Simulation summary

PtNi$_{3}$Ge$_{4}$ (Pm), +1.5% biaxial strain in the (100) plane by DFT-PBEsol => a-axis length 5.314 Å, lattice parameter b 3.562 Å, c lattice constant 5.955 Å, ρ$_{calc}$ 9.748 g/cm³, mean nearest-neighbour (NN) spacing 2.369 Å, shortest center-to-vertex distance in the Ni coordination polyhedron 2.306 Å